First-principles data

DFT (r2SCAN) run on SnZrS₄ in #82 finished: theoretical bandgap energy = 1.8 eV
DFT (r2SCAN) run on HfPb₂OS₃ in #71 finished: theoretical bandgap energy = 1.1 eV
DFT (PBEsol) run on PdSrF₆ in #148 (remark: doubtful) finished: effective mass of electrons = 3.15 m₀
DFT (r2SCAN) run on SnPb₄S₃Se₂ in #44 (remark: doubtful) finished: hole effective mass (harmonic mean over directions) = 0.117 m₀
r2SCAN+D3(BJ) run on Ga₂In in #227 finished: average DOS within approximately ±0.2 eV of the Fermi level = 0.403 states/eV per atom
DFT (PBEsol) run on AlNi₂Mo in #123 finished: average DOS within approximately ±0.2 eV of the Fermi level = 0.833 states/eV per atom, average vF = 3.559 10⁵ m/s, Hill shear modulus = 98.76 GPa, VRH-averaged elastic modulus E = 256.7 GPa, single-crystal elastic constant C11 = 341.9 GPa, single-crystal elastic constant C12 = 126.2 GPa
DFT (r2SCAN) run on Al₂In₃PAs₄ in #160 finished: theoretical bandgap energy = 0.9 eV
PET-MAD-S 1.6 (machine-learned potential) run on Al₃LiY₃Ge₂ in #189 (remark: without LO-TO splitting) finished: ω_max(Γ) = 431 cm^-1
GFN1-xTB (tight binding) run on WNb₆ in #12 (remark: without LO-TO splitting) finished: ω_max(Γ) = 190 cm^-1
PET-OMat-S (machine-learned potential) run on CuPd₂Nb in #123 (remark: without LO-TO splitting) finished: ω_max(Γ) = 198 cm^-1
TM run on Sn₂Rh in #140, (001) biaxial strain, ε = -1% finished: average DOS within approximately ±0.2 eV of the Fermi level = 0.391 states/eV per atom, ΔE vs. the undeformed cell = 3.910 meV/atom, average in-plane stress (tensile positive) = -2.654 GPa
DFT (r2SCAN) run on Ga₃InCo₂Fe in #12 (remark: doubtful) finished: V/N = 14 Å3/atom
HSEsol run on Ta4CuNi2 in Cmmm finished: V/N = 14 Å3/atom
DFT (r2SCAN) run on InCo₂Zn in #123 finished: theoretical bandgap energy = 0.0 eV
PET-OMAD-S (machine-learned potential) run on TlPO4 in Cmcm (remark: without LO-TO splitting) finished: ω_max(Γ) = 1055 cm^-1
DFT (r2SCAN) run on Sr4NiPtCu2P4 in Imm2, +2% biaxial strain in the (001) plane, other dimensions held finished: softest optical mode frequency at q = 0 (negative if unstable) = 71.10 cm^-1
HSEsol run on Al₂ZnSc₃ in #123, (110) biaxial strain, ε∥ = +3%, ε⊥ = 0 (remark: without LO-TO splitting) finished: ω_max(Γ) = 272 cm^-1
DFT (PBEsol) run on ScBiS₃ in #11 finished: hole effective mass (harmonic mean over directions) = 0.531 m₀, Hill shear modulus = 17.27 GPa, VRH-averaged elastic modulus E = 44.35 GPa, isotropic Poisson ratio (VRH) = 0.284, longitudinal wave velocity of the polycrystalline aggregate = 3.489 km s⁻¹
ωB97X run on LuSbO₄ in #13 finished: theoretical Eg (direct) = 9.294 eV
DFT (PBEsol) run on AgLuFr₂I₂Br₄ in #139 finished: effective mass of electrons = 0.24 m₀
PET-OMat-S (machine-learned potential) run on PdNi₂Ti₃Ge₃ in #38 finished: Hill shear modulus = 67.28 GPa, VRH-averaged elastic modulus E = 175.9 GPa, ω_max(Γ) of the simulation cell = 282.9 cm^-1, E_mix (ref. TiPdGe and TiNiGe, both P-62m) = 0.534 meV/atom, isotropic Poisson ratio (VRH) = 0.307, longitudinal wave velocity of the polycrystalline aggregate = 5.722 km s⁻¹
DFT (PBEsol) run on Bi₂SrO₆ in #162, at a pressure of 9 GPa (remark: without LO-TO splitting) finished: ω_max(Γ) = 609 cm^-1
DFT (r2SCAN) run on IrSrGe₂ in #166, (0001) biaxial strain, ε = +2.25% finished: average DOS within approximately ±0.2 eV of the Fermi level = 0.648 states/eV per atom, average vF = 3.996 10⁵ m/s, ΔE vs. the undeformed cell = 14.89 meV/atom, average in-plane stress (tensile positive) = 5.073 GPa
DFT (r2SCAN) run on Ba3FeNb2O9 in P-3m1 finished: single-crystal elastic constant C44 = -186.8 GPa, max. atomic spin moment ms = 3.706 μ_B